Relaxed structures from a DFT study of Al on Se's site in free-standing monolayer InSe

They can include metastable forms and reference structures, such as a clean host or a free molecule. Learned potentials proposed many of the starting structures, and made any amorphous part.

A slab (AlIn72Se71, charge +1, net moment 2 μB), relaxed in rev-vdW-DF2:
144
Lattice="24.2958 0 0 -12.1479 21.0408 0 0 0 21" pbc="T T F"
Se 4.124 2.296 7.726
Se 20.172 2.296 7.725
Se -2.026 5.93 7.726
Se 2.026 5.93 7.726
Se -10.05 19.828 7.726
Se 10.05 19.828 7.726
Se 8.135 2.327 7.771
Se 12.148 2.331 7.781
Se 16.161 2.327 7.77
Se 6.072 5.844 7.806
Se 10.127 5.844 7.776
Se 14.169 5.844 7.776
Se 18.223 5.844 7.805
Se 0 9.349 7.829
Se -4.058 9.388 7.771
Se 4.058 9.388 7.771
Se 8.1 9.355 7.776
Se 12.148 9.352 7.776
Se 16.196 9.355 7.776
Se -6.068 12.862 7.782
Se -2.021 12.865 7.789
Se 2.021 12.865 7.789
Se 6.068 12.861 7.782
Se 10.121 12.855 7.776
Se 14.175 12.855 7.776
Se -8.072 16.339 7.771
Se 8.072 16.339 7.771
Se -4.041 16.365 7.789
Se 0 16.365 7.792
Se 4.041 16.365 7.788
Se 12.148 16.367 7.805
Se -6.076 19.873 7.829
Se -2.02 19.865 7.789
Se 2.02 19.865 7.788
Se 6.076 19.873 7.828
Se 0 2.338 8.788
In 4.049 0 9.106
In 8.121 0 9.086
In 16.175 0 9.086
In 20.247 0 9.105
In 6.133 3.49 9.064
In 10.141 3.513 9.075
In 14.155 3.513 9.075
In 18.163 3.49 9.063
In 2.413 3.731 9.139
In 21.883 3.731 9.139
In 0 7.013 9.106
In 8.116 7.024 9.071
In 12.148 7.018 9.069
In 16.179 7.024 9.07
In -4.064 7.074 9.064
In 4.064 7.074 9.064
In -2.036 10.54 9.086
In 2.036 10.54 9.087
In 6.089 10.533 9.075
In 10.127 10.518 9.069
In 14.169 10.518 9.069
In 18.207 10.533 9.075
In -4.047 14.028 9.081
In 0 14.032 9.087
In 4.047 14.028 9.081
In 8.095 14.008 9.075
In 12.148 14.007 9.07
In 16.201 14.008 9.075
In -10.079 17.491 9.064
In -6.063 17.515 9.086
In -2.02 17.531 9.086
In 2.02 17.531 9.086
In 6.063 17.515 9.086
In 10.079 17.491 9.064
In 12.148 20.592 9.139
In 0 21.038 9.081
Al 0 2.338 11.263
In 4.037 0.007 11.923
In 8.119 0.003 11.891
In 16.177 0.003 11.89
In 20.259 0.008 11.923
In 6.124 3.503 11.879
In 10.14 3.514 11.882
In 14.156 3.514 11.881
In 18.172 3.503 11.878
In 0 6.999 11.924
In 8.12 7.026 11.876
In 12.148 7.018 11.877
In 16.176 7.026 11.875
In -4.071 7.059 11.879
In 4.071 7.059 11.88
In -2.037 10.536 11.891
In 2.037 10.536 11.891
In 6.088 10.531 11.882
In 10.127 10.518 11.878
In 14.169 10.518 11.878
In 18.207 10.531 11.882
In -4.047 14.028 11.89
In 0 14.031 11.893
In 4.047 14.028 11.89
In 8.097 14.01 11.882
In 12.148 14.002 11.876
In 16.199 14.009 11.882
In -10.095 17.493 11.879
In -6.067 17.515 11.891
In -2.021 17.532 11.893
In 2.021 17.532 11.893
In 6.067 17.515 11.89
In 10.095 17.493 11.879
In 0 21.039 11.889
In 2.255 3.64 12.012
In 22.041 3.64 12.011
In 12.148 20.775 12.011
Se 6.08 5.848 13.147
Se 18.215 5.848 13.146
Se 12.148 16.358 13.147
Se 8.128 2.339 13.186
Se 12.148 2.337 13.179
Se 16.168 2.339 13.186
Se 10.128 5.848 13.174
Se 14.168 5.848 13.174
Se -4.065 9.376 13.186
Se 0 9.357 13.161
Se 4.065 9.376 13.187
Se 8.104 9.354 13.174
Se 12.148 9.351 13.17
Se 16.192 9.354 13.174
Se -6.073 12.859 13.179
Se -2.024 12.864 13.186
Se 2.024 12.864 13.186
Se 6.073 12.859 13.179
Se 10.124 12.852 13.174
Se 14.172 12.852 13.174
Se -8.085 16.339 13.186
Se 8.085 16.339 13.186
Se -4.044 16.363 13.186
Se 0 16.365 13.186
Se 4.044 16.363 13.186
Se -6.069 19.869 13.161
Se -2.02 19.869 13.186
Se 2.02 19.869 13.186
Se 6.069 19.869 13.16
Se 4.146 2.323 13.274
Se 20.15 2.323 13.274
Se -2.06 5.936 13.274
Se 2.06 5.936 13.275
Se -10.062 19.795 13.274
Se 10.062 19.796 13.274

A slab (AlIn128Se127, charge +1, net moment 2 μB), relaxed in r2SCAN+rVV10:
256
Lattice="32.0571 0 0 -16.0285 27.7622 0 0 0 21" pbc="T T F"
Se 4.084 2.273 7.755
Se 8.057 2.303 7.813
Se 12.036 2.306 7.825
Se 16.029 2.308 7.825
Se 20.021 2.309 7.828
Se 24 2.303 7.812
Se 27.973 2.273 7.754
Se 6.01 5.783 7.85
Se 10.025 5.783 7.818
Se 14.027 5.781 7.821
Se 18.03 5.781 7.821
Se 22.032 5.783 7.818
Se 26.048 5.783 7.849
Se -2.007 5.871 7.754
Se 2.007 5.871 7.755
Se -4.02 9.297 7.813
Se 4.02 9.297 7.813
Se 8.017 9.26 7.818
Se 12.023 9.255 7.816
Se 16.029 9.254 7.815
Se 20.034 9.255 7.818
Se 24.04 9.26 7.818
Se -6.014 12.739 7.828
Se -2.001 12.738 7.832
Se 2.001 12.738 7.832
Se 6.011 12.74 7.825
Se 10.017 12.728 7.821
Se 14.025 12.725 7.815
Se 18.032 12.725 7.815
Se 22.04 12.728 7.821
Se -8.009 16.198 7.825
Se -4.004 16.2 7.835
Se 0 16.202 7.838
Se 4.004 16.2 7.835
Se 8.009 16.198 7.825
Se 12.018 16.194 7.821
Se 16.029 16.193 7.818
Se 20.039 16.194 7.821
Se -10.004 19.656 7.825
Se -6.004 19.665 7.835
Se -2.001 19.666 7.839
Se 2.001 19.666 7.839
Se 6.004 19.665 7.835
Se 10.007 19.655 7.828
Se 14.021 19.659 7.818
Se 18.036 19.659 7.818
Se -11.991 23.103 7.813
Se -8.001 23.13 7.832
Se -4.001 23.132 7.838
Se 0 23.132 7.839
Se 4.001 23.132 7.838
Se 8.001 23.13 7.831
Se 11.991 23.103 7.812
Se 16.029 23.137 7.849
Se -13.951 26.559 7.755
Se -6 26.597 7.831
Se -2 26.6 7.835
Se 2 26.6 7.835
Se 6 26.597 7.831
Se 13.951 26.559 7.754
Se 0 9.257 7.869
Se -10.015 26.604 7.868
Se 10.015 26.604 7.868
Se 0 2.314 8.748
In 4.007 0 9.12
In 8.044 -0.002 9.112
In 16.029 -0.001 9.111
In 20.026 -0.002 9.11
In 24.013 -0.002 9.111
In 28.05 0 9.12
In 6.075 3.451 9.09
In 10.049 3.476 9.102
In 14.035 3.472 9.103
In 18.022 3.472 9.103
In 22.008 3.476 9.102
In 25.983 3.451 9.089
In 2.381 3.688 9.131
In 29.676 3.688 9.13
In 0 6.94 9.12
In 12.03 6.946 9.094
In 16.029 6.944 9.095
In 20.027 6.945 9.097
In -4.022 7.006 9.089
In 4.022 7.006 9.09
In 8.038 6.954 9.096
In 24.019 6.954 9.096
In -2.017 10.438 9.112
In 2.017 10.438 9.112
In 6.031 10.435 9.103
In 10.027 10.416 9.094
In 14.028 10.413 9.092
In 18.029 10.413 9.092
In 22.031 10.416 9.097
In 26.026 10.435 9.102
In -8.021 13.889 9.103
In -4.01 13.891 9.11
In 0 13.894 9.115
In 4.009 13.891 9.111
In 8.021 13.889 9.103
In 12.024 13.879 9.095
In 16.029 13.877 9.092
In 20.033 13.879 9.095
In -10.014 17.342 9.103
In 10.014 17.342 9.103
In 14.024 17.342 9.097
In 18.032 17.341 9.094
In -6.01 17.352 9.111
In -2.003 17.356 9.117
In 2.003 17.356 9.117
In 6.01 17.352 9.111
In -8.006 20.815 9.111
In -4.003 20.82 9.117
In 0 20.822 9.119
In 4.003 20.82 9.117
In 8.008 20.814 9.11
In 12.011 20.792 9.102
In 16.028 20.795 9.096
In 20.046 20.792 9.102
In -13.976 24.246 9.089
In 13.976 24.247 9.089
In -10.001 24.267 9.112
In -5.999 24.285 9.115
In -2 24.289 9.117
In 2 24.289 9.117
In 5.999 24.285 9.115
In 10.001 24.267 9.112
In 16.028 27.327 9.13
In -3.997 27.759 9.111
Al 0 2.313 11.215
In 3.993 0.008 11.915
In 8.039 0.002 11.895
In 12.029 -0.002 11.898
In 16.029 0.001 11.897
In 20.028 -0.001 11.896
In 24.018 0.002 11.895
In 28.064 0.008 11.914
In 6.065 3.462 11.884
In 10.046 3.477 11.888
In 14.034 3.474 11.889
In 18.023 3.474 11.889
In 22.012 3.477 11.888
In 25.992 3.462 11.883
In 0 6.924 11.915
In 12.031 6.947 11.881
In 16.029 6.945 11.881
In 20.026 6.946 11.883
In -4.027 6.992 11.883
In 4.027 6.992 11.884
In 8.041 6.956 11.88
In 24.016 6.956 11.88
In -2.018 10.431 11.895
In 2.018 10.431 11.896
In 6.031 10.431 11.888
In 10.029 10.416 11.881
In 14.029 10.413 11.878
In 18.028 10.413 11.878
In 22.03 10.417 11.883
In 26.027 10.431 11.888
In -4.01 13.888 11.896
In 0 13.89 11.9
In 4.009 13.889 11.898
In 8.022 13.887 11.889
In 12.025 13.879 11.881
In 16.029 13.877 11.878
In 20.032 13.879 11.881
In 24.035 13.887 11.889
In 10.016 17.342 11.889
In 14.025 17.34 11.883
In 18.031 17.339 11.881
In 22.041 17.342 11.889
In -6.012 17.351 11.897
In -2.004 17.355 11.902
In 2.004 17.355 11.902
In 6.012 17.351 11.897
In -8.009 20.816 11.898
In -4.004 20.82 11.902
In 0 20.822 11.904
In 4.004 20.82 11.902
In 8.01 20.815 11.896
In 12.013 20.794 11.888
In 16.029 20.791 11.88
In 20.044 20.794 11.888
In -13.991 24.249 11.883
In 13.991 24.249 11.883
In -10.007 24.269 11.895
In -6.003 24.287 11.9
In -2.001 24.29 11.902
In 2.001 24.29 11.902
In 6.003 24.287 11.9
In 10.007 24.269 11.895
In 2.245 3.61 11.967
In 29.812 3.61 11.966
In 16.029 27.483 11.966
Se 6.016 5.787 13.13
Se 26.041 5.787 13.129
Se 0 9.255 13.143
Se 16.029 23.129 13.13
Se -10.017 26.605 13.143
Se 10.017 26.605 13.143
Se 4.09 2.301 13.246
Se 8.049 2.314 13.176
Se 12.034 2.315 13.17
Se 16.029 2.316 13.172
Se 20.023 2.315 13.168
Se 24.009 2.314 13.176
Se 27.967 2.301 13.245
Se 10.027 5.789 13.163
Se 14.028 5.788 13.161
Se 18.029 5.788 13.161
Se 22.03 5.789 13.163
Se -2.035 5.862 13.246
Se 2.035 5.862 13.246
Se -4.025 9.283 13.176
Se 4.025 9.283 13.177
Se 8.023 9.259 13.163
Se 12.027 9.257 13.158
Se 16.029 9.257 13.157
Se 20.031 9.257 13.158
Se 24.034 9.259 13.163
Se -6.018 12.734 13.168
Se -2.004 12.732 13.177
Se 2.004 12.732 13.177
Se 6.018 12.734 13.17
Se 10.023 12.725 13.161
Se 14.027 12.723 13.157
Se 18.03 12.723 13.157
Se 22.034 12.725 13.161
Se -8.016 16.194 13.172
Se -4.009 16.196 13.175
Se 0 16.197 13.178
Se 4.009 16.196 13.175
Se 8.016 16.194 13.172
Se 12.023 16.19 13.161
Se 16.029 16.189 13.158
Se 20.034 16.19 13.161
Se -10.013 19.654 13.17
Se -6.01 19.663 13.175
Se -2.003 19.665 13.181
Se 2.003 19.665 13.181
Se 6.01 19.663 13.175
Se 10.013 19.653 13.168
Se 14.025 19.655 13.163
Se 18.032 19.655 13.163
Se -12.005 23.105 13.176
Se -8.008 23.131 13.177
Se -4.005 23.134 13.18
Se 0 23.135 13.181
Se 4.005 23.134 13.178
Se 8.008 23.131 13.177
Se 12.005 23.105 13.176
Se -13.973 26.54 13.246
Se 13.973 26.54 13.245
Se -6.004 26.602 13.177
Se -2.002 26.606 13.175
Se 2.002 26.606 13.175
Se 6.004 26.602 13.177

A slab (AlIn72Se71, net moment 1 μB), relaxed in rev-vdW-DF2:
144
Lattice="24.2958 0 0 -12.1479 21.0408 0 0 0 21" pbc="T T F"
Se 4.115 2.314 7.668
Se 8.147 2.331 7.743
Se 2.028 5.92 7.695
Se 4.059 9.401 7.745
Se 8.106 9.355 7.748
Se 10.125 12.854 7.749
Se -8.069 16.33 7.745
Se 8.063 16.336 7.748
Se -10.069 19.829 7.671
Se 10.06 19.835 7.699
Se 12.166 2.333 7.769
Se 16.198 2.331 7.787
Se 20.232 2.295 7.795
Se 6.074 5.845 7.786
Se 10.138 5.844 7.753
Se 14.189 5.841 7.772
Se 18.251 5.829 7.83
Se -1.994 5.88 7.794
Se 0.001 9.333 7.843
Se 12.159 9.347 7.756
Se 16.21 9.342 7.772
Se -4.043 9.356 7.786
Se -6.061 12.848 7.77
Se 14.181 12.849 7.754
Se -2.022 12.858 7.781
Se 2.017 12.867 7.775
Se 6.067 12.865 7.753
Se -4.043 16.365 7.769
Se -0.002 16.367 7.778
Se 4.04 16.369 7.775
Se 12.149 16.368 7.788
Se -6.09 19.882 7.812
Se -2.02 19.868 7.769
Se 2.028 19.871 7.781
Se 6.092 19.882 7.845
Se 0.087 2.291 9.004
In 6.11 3.466 9.023
In 8.114 7.02 9.041
In 4.042 7.071 9.025
In 6.091 10.535 9.045
In 10.131 10.518 9.041
In 8.097 14.009 9.046
In 12.152 14.014 9.044
In -10.07 17.526 9.026
In 10.073 17.515 9.028
In 3.997 0.033 9.051
In 8.107 0.004 9.059
In 10.144 3.511 9.053
In 14.174 3.508 9.069
In 18.21 3.477 9.097
In -4.028 7.041 9.097
In 0.052 6.983 9.126
In 12.156 7.013 9.05
In 16.201 7.013 9.073
In -6.073 10.522 9.069
In -2.027 10.533 9.089
In 2.039 10.538 9.075
In 14.178 10.517 9.051
In -8.091 14.01 9.054
In -4.047 14.032 9.066
In -0.002 14.033 9.071
In 4.049 14.029 9.06
In -6.072 17.527 9.06
In -2.027 17.536 9.066
In 2.019 17.534 9.072
In 6.067 17.514 9.076
In -0.002 21.038 9.065
In 4.038 21.038 9.09
In 8.15 21.013 9.129
In 22.014 3.657 9.222
In 2.54 3.794 9.278
In 12.158 20.462 9.276
Al 0.013 2.333 11.482
In 6.085 3.493 11.841
In 8.117 7.024 11.844
In 4.068 7.081 11.842
In 6.093 10.54 11.849
In 10.13 10.518 11.848
In 12.15 14.009 11.846
In -10.106 17.536 11.844
In 10.076 17.485 11.846
In 3.975 0.045 11.882
In 8.094 0.015 11.863
In 12.132 -0.001 11.873
In 16.167 -0.001 11.892
In 10.128 3.512 11.857
In 14.154 3.51 11.874
In 18.177 3.492 11.909
In 12.149 7.016 11.857
In 16.187 7.021 11.877
In -4.055 7.059 11.909
In -6.084 10.536 11.875
In -2.038 10.546 11.891
In 2.044 10.542 11.88
In 14.173 10.521 11.858
In -4.055 14.042 11.874
In -0.006 14.038 11.877
In 4.047 14.029 11.868
In 8.092 14.003 11.85
In 16.196 14.023 11.859
In -6.088 17.532 11.863
In -2.036 17.541 11.872
In 2.013 17.534 11.878
In 6.065 17.507 11.881
In 0.023 7.001 11.951
In 8.118 21.028 11.954
In 22.035 3.638 12.107
In 2.173 3.701 12.125
In 12.051 20.817 12.124
Se 6.079 5.853 13.1
Se 10.128 5.85 13.147
Se 8.108 9.356 13.14
Se 12.15 9.352 13.145
Se 10.125 12.85 13.142
Se 14.171 12.854 13.149
Se 12.145 16.359 13.104
Se -6.105 19.891 13.11
Se 8.12 2.349 13.154
Se 12.138 2.339 13.161
Se 16.15 2.334 13.193
Se 14.165 5.848 13.162
Se 18.215 5.849 13.165
Se -4.067 9.394 13.193
Se 0.002 9.386 13.159
Se 4.084 9.403 13.163
Se 16.192 9.358 13.163
Se -6.079 12.868 13.162
Se -2.032 12.883 13.175
Se 2.021 12.876 13.168
Se 6.073 12.859 13.154
Se -8.097 16.345 13.156
Se 8.071 16.31 13.165
Se -4.06 16.378 13.163
Se -0.013 16.373 13.166
Se 4.032 16.359 13.169
Se -2.041 19.876 13.162
Se 1.999 19.867 13.175
Se 6.043 19.853 13.161
Se 4.154 2.334 13.272
Se 20.116 2.299 13.327
Se -2.053 5.972 13.325
Se 2.108 6.047 13.33
Se 9.989 19.702 13.332
Se -10.069 19.791 13.273

A slab (AlIn128Se127, net moment 1 μB), relaxed in r2SCAN+rVV10:
256
Lattice="32.0571 0 0 -16.0285 27.7622 0 0 0 21" pbc="T T F"
Se 4.067 2.294 7.697
Se 2.006 5.865 7.723
Se -13.979 26.564 7.701
Se 13.957 26.563 7.726
Se 8.061 2.309 7.76
Se 12.04 2.312 7.779
Se 16.039 2.311 7.783
Se 20.042 2.311 7.799
Se 24.04 2.308 7.819
Se 28.038 2.275 7.827
Se -1.976 5.814 7.828
Se 6.006 5.787 7.815
Se 10.029 5.787 7.768
Se 14.036 5.783 7.777
Se 18.044 5.781 7.788
Se 22.054 5.78 7.805
Se 20.047 9.249 7.789
Se 24.055 9.245 7.806
Se -4.004 9.261 7.82
Se 4.021 9.312 7.771
Se 8.021 9.264 7.767
Se 12.031 9.256 7.769
Se 16.039 9.251 7.776
Se -6.005 12.722 7.803
Se -2.002 12.724 7.807
Se 1.997 12.736 7.797
Se 6.014 12.747 7.775
Se 10.021 12.728 7.77
Se 14.032 12.722 7.769
Se 18.041 12.718 7.777
Se 22.049 12.717 7.791
Se -8.007 16.188 7.787
Se -4.006 16.194 7.799
Se -0.004 16.199 7.797
Se 4.001 16.202 7.789
Se 8.008 16.199 7.771
Se 12.021 16.192 7.77
Se 16.033 16.187 7.771
Se 20.043 16.187 7.78
Se -10.006 19.651 7.781
Se -6.009 19.664 7.791
Se -2.006 19.667 7.792
Se 1.998 19.669 7.791
Se 6.002 19.668 7.788
Se 10.001 19.652 7.775
Se 14.021 19.656 7.768
Se 18.036 19.655 7.771
Se -11.994 23.098 7.762
Se -8.01 23.136 7.782
Se -4.006 23.135 7.789
Se -0.002 23.137 7.791
Se 4.002 23.138 7.795
Se 8.002 23.136 7.796
Se 11.98 23.096 7.772
Se 16.025 23.139 7.818
Se -10.041 26.619 7.836
Se -6.009 26.602 7.781
Se -2.002 26.605 7.789
Se 2.005 26.606 7.796
Se 6.013 26.605 7.805
Se 26.076 5.768 7.869
Se 0 9.237 7.874
Se 10.034 26.615 7.874
Se 0.084 2.265 8.977
In 6.051 3.431 9.037
In 12.029 6.943 9.047
In 4.002 7.007 9.044
In 8.031 6.951 9.047
In 10.027 10.414 9.044
In 14.033 10.41 9.047
In 8.022 13.89 9.049
In 12.028 13.878 9.045
In 16.034 13.876 9.048
In 10.014 17.341 9.049
In 14.028 17.343 9.045
In 18.035 17.344 9.05
In 16.029 20.802 9.049
In -13.969 24.278 9.04
In 13.966 24.264 9.046
In 3.95 0.034 9.067
In 8.024 0.006 9.062
In 12.019 0 9.059
In 16.027 0.001 9.065
In 20.034 -0.003 9.077
In 24.029 -0.003 9.104
In 26.032 3.439 9.119
In 10.042 3.477 9.053
In 14.037 3.471 9.057
In 18.034 3.469 9.066
In 22.033 3.47 9.086
In 0.048 6.912 9.144
In 16.036 6.941 9.055
In 20.042 6.939 9.069
In 24.045 6.94 9.094
In -3.985 6.97 9.12
In -6.013 10.417 9.088
In -2.008 10.425 9.105
In 2.021 10.433 9.086
In 6.033 10.438 9.053
In 18.038 10.408 9.056
In 22.045 10.407 9.071
In -8.012 13.881 9.07
In -4.005 13.885 9.08
In -0.001 13.891 9.08
In 4.009 13.889 9.064
In 20.04 13.876 9.058
In -10.012 17.342 9.06
In -6.012 17.353 9.069
In -2.006 17.357 9.073
In 2 17.357 9.069
In 6.011 17.352 9.059
In -8.015 20.824 9.062
In -4.009 20.824 9.067
In -0.004 20.825 9.069
In 4.001 20.823 9.068
In 8.009 20.817 9.063
In 12.01 20.789 9.053
In 20.043 20.799 9.055
In -10.017 24.281 9.063
In -6.011 24.293 9.063
In -2.006 24.293 9.066
In 1.998 24.292 9.071
In 6.003 24.289 9.078
In 10.008 24.267 9.086
In 12.07 27.737 9.144
In 29.802 3.615 9.232
In 2.493 3.752 9.255
In 16.03 27.199 9.26
Al 0.014 2.307 11.46
In 8.015 0.015 11.844
In 12.013 0.002 11.845
In 6.028 3.453 11.832
In 10.034 3.477 11.837
In 14.029 3.472 11.841
In 12.029 6.945 11.832
In 16.03 6.943 11.84
In 4.028 7.018 11.838
In 8.039 6.956 11.827
In 6.041 10.449 11.837
In 10.03 10.415 11.829
In 14.032 10.411 11.832
In 18.033 10.411 11.841
In 8.026 13.893 11.833
In 12.029 13.877 11.829
In 16.032 13.876 11.833
In 20.035 13.879 11.842
In -10.017 17.348 11.844
In 10.014 17.336 11.833
In 14.028 17.339 11.831
In 18.033 17.344 11.835
In 6.012 17.352 11.844
In -8.019 20.829 11.848
In 8.007 20.811 11.849
In 12.005 20.777 11.837
In 16.028 20.793 11.83
In 20.038 20.805 11.84
In 13.97 24.236 11.84
In -14.002 24.288 11.835
In -10.03 24.284 11.845
In -6.017 24.296 11.847
In 3.929 0.045 11.874
In 16.019 0.002 11.85
In 26 3.45 11.91
In 18.022 3.471 11.851
In 22.013 3.471 11.87
In 0.024 6.925 11.946
In 20.032 6.943 11.855
In 24.03 6.949 11.877
In -4.011 6.99 11.911
In -6.024 10.433 11.873
In -2.014 10.44 11.886
In 2.028 10.439 11.87
In 22.036 10.413 11.856
In -8.019 13.891 11.854
In -4.009 13.896 11.866
In 0 13.898 11.865
In 4.013 13.894 11.85
In -6.016 17.359 11.854
In -2.007 17.362 11.858
In 2.001 17.36 11.854
In -4.012 20.828 11.852
In -0.007 20.826 11.854
In 3.999 20.821 11.852
In -2.011 24.294 11.851
In 1.993 24.291 11.855
In 5.997 24.285 11.863
In 10.006 24.258 11.87
In 12.047 27.749 11.946
In 3.994 27.758 11.862
In 7.984 27.758 11.885
In 29.811 3.611 12.078
In 2.168 3.678 12.065
In 15.934 27.52 12.07
Se 8.047 2.324 13.124
Se 12.031 2.317 13.118
Se 16.023 2.314 13.128
Se 20.013 2.31 13.138
Se 6.022 5.794 13.068
Se 10.03 5.792 13.112
Se 14.028 5.787 13.114
Se 18.028 5.785 13.124
Se 22.027 5.786 13.145
Se 26.04 5.788 13.147
Se 0.007 9.291 13.134
Se 4.053 9.322 13.139
Se 8.03 9.265 13.111
Se 12.03 9.258 13.108
Se 16.03 9.255 13.115
Se 20.031 9.257 13.127
Se 24.035 9.263 13.146
Se -6.018 12.746 13.142
Se 10.026 12.727 13.107
Se 14.029 12.722 13.109
Se 18.032 12.723 13.116
Se 22.036 12.728 13.127
Se 2.009 12.753 13.14
Se 6.028 12.752 13.121
Se -8.017 16.2 13.131
Se -4.012 16.21 13.135
Se -0.002 16.211 13.136
Se 4.008 16.205 13.125
Se 8.015 16.195 13.12
Se 12.023 16.187 13.107
Se 16.03 16.186 13.109
Se 20.035 16.191 13.117
Se 10.003 19.637 13.121
Se 14.023 19.646 13.112
Se -10.016 19.656 13.121
Se -6.017 19.673 13.126
Se -2.01 19.674 13.132
Se 1.996 19.67 13.131
Se 6.002 19.661 13.124
Se 18.032 19.651 13.115
Se -12.013 23.103 13.125
Se -8.019 23.141 13.125
Se -4.014 23.14 13.126
Se -0.01 23.138 13.131
Se 3.992 23.13 13.133
Se 7.993 23.117 13.139
Se 11.986 23.062 13.139
Se 16.025 23.121 13.071
Se -10.045 26.622 13.074
Se -6.017 26.608 13.123
Se -2.013 26.608 13.124
Se 1.988 26.604 13.132
Se 9.989 26.582 13.134
Se 4.103 2.315 13.234
Se 23.989 2.305 13.174
Se -4.026 9.305 13.175
Se -2.004 12.754 13.153
Se -13.977 26.523 13.239
Se 5.984 26.592 13.15
Se 27.929 2.275 13.301
Se -2.029 5.908 13.303
Se 2.09 5.978 13.298
Se 13.901 26.437 13.299

A slab (AlIn72Se71, charge -1), relaxed in rev-vdW-DF2:
144
Lattice="24.2958 0 0 -12.1479 21.0408 0 0 0 21" pbc="T T F"
Se 4.068 2.31 7.684
Se 8.121 2.327 7.703
Se 12.148 2.329 7.7
Se 16.175 2.327 7.703
Se 20.227 2.31 7.684
Se 10.121 5.843 7.692
Se 14.175 5.843 7.692
Se -2.009 5.875 7.685
Se 2.009 5.875 7.685
Se -4.051 9.376 7.703
Se 4.051 9.376 7.703
Se 8.096 9.351 7.692
Se 12.148 9.352 7.688
Se 16.2 9.351 7.692
Se -6.067 12.862 7.701
Se -2.02 12.859 7.719
Se 2.02 12.858 7.718
Se 6.067 12.862 7.7
Se 10.123 12.861 7.693
Se 14.173 12.861 7.693
Se -8.078 16.35 7.704
Se -4.047 16.369 7.719
Se 0 16.365 7.722
Se 4.047 16.369 7.719
Se 8.078 16.351 7.703
Se -10.09 19.87 7.685
Se -2.027 19.867 7.718
Se 2.027 19.867 7.719
Se 10.09 19.87 7.684
Se 6.052 5.832 7.755
Se 18.243 5.833 7.755
Se 0 9.313 7.8
Se 12.148 16.39 7.755
Se -6.107 19.891 7.8
Se 6.108 19.891 7.802
In 8.104 0.003 9.022
In 16.192 0.004 9.022
In 6.075 3.455 8.995
In 10.13 3.507 8.99
In 14.165 3.507 8.99
In 18.221 3.455 8.995
In -4.005 7.04 8.996
In 4.004 7.04 8.995
In 8.097 7.013 8.988
In 12.148 7.013 8.977
In 16.199 7.013 8.989
In -6.078 10.526 8.99
In -2.031 10.523 9.022
In 2.03 10.523 9.022
In 6.078 10.526 8.99
In 10.122 10.521 8.977
In 14.174 10.521 8.977
In -8.095 14.021 8.991
In -4.047 14.029 9.003
In 0 14.027 9.011
In 4.047 14.029 9.002
In 8.095 14.021 8.99
In 12.148 14.03 8.989
In -6.074 17.527 9.023
In -2.025 17.534 9.011
In 2.025 17.534 9.011
In 6.075 17.527 9.023
In -10.078 17.559 8.995
In 10.078 17.559 8.995
In 0 21.038 9.002
In 3.98 0.04 9.07
In 20.317 0.04 9.07
In 0 6.934 9.07
Se 0 2.337 9.2
In 2.48 3.769 9.358
In 21.814 3.769 9.358
In 12.147 20.513 9.359
Al -0.002 2.337 11.681
In 8.115 0.01 11.825
In 12.148 -0.002 11.811
In 16.181 0.01 11.825
In 6.104 3.48 11.81
In 10.14 3.509 11.793
In 14.156 3.509 11.793
In 18.191 3.48 11.81
In 8.108 7.019 11.79
In 12.148 7.015 11.783
In 16.187 7.019 11.79
In -4.041 7.053 11.811
In 4.041 7.053 11.81
In -6.084 10.534 11.793
In -2.041 10.529 11.825
In 2.042 10.529 11.825
In 6.084 10.533 11.793
In 10.125 10.519 11.784
In 14.171 10.52 11.784
In -8.092 14.012 11.794
In -4.048 14.028 11.811
In 0 14.028 11.817
In 4.048 14.028 11.811
In 8.092 14.012 11.793
In 12.148 14.016 11.791
In -10.084 17.521 11.81
In -6.075 17.515 11.825
In -2.024 17.534 11.817
In 2.024 17.534 11.817
In 6.075 17.515 11.825
In 10.084 17.521 11.81
In 3.999 0.03 11.907
In 20.297 0.029 11.907
In 0 6.955 11.907
In 2.207 3.612 12.228
In 22.085 3.613 12.227
In 12.148 20.827 12.227
Se 8.158 2.345 13.112
Se 12.148 2.339 13.093
Se 16.138 2.345 13.112
Se 6.083 5.85 13.058
Se 14.163 5.85 13.081
Se 18.213 5.85 13.058
Se 10.132 5.85 13.081
Se -4.085 9.399 13.112
Se 0 9.373 13.087
Se 4.085 9.399 13.112
Se 8.108 9.356 13.081
Se 12.148 9.351 13.073
Se 16.188 9.356 13.082
Se 10.123 12.848 13.082
Se 14.172 12.848 13.082
Se -6.075 12.858 13.094
Se -2.025 12.871 13.11
Se 2.025 12.871 13.109
Se 6.075 12.857 13.094
Se -8.075 16.31 13.113
Se 8.075 16.31 13.113
Se -4.038 16.358 13.11
Se 0 16.365 13.104
Se 4.038 16.358 13.109
Se 12.148 16.356 13.058
Se -6.055 19.861 13.087
Se -2.013 19.866 13.109
Se 2.013 19.866 13.109
Se 6.055 19.861 13.088
Se 4.263 2.3 13.316
Se 20.032 2.299 13.316
Se -2.098 6.049 13.316
Se 2.098 6.048 13.316
Se -9.982 19.706 13.316
Se 9.983 19.706 13.316
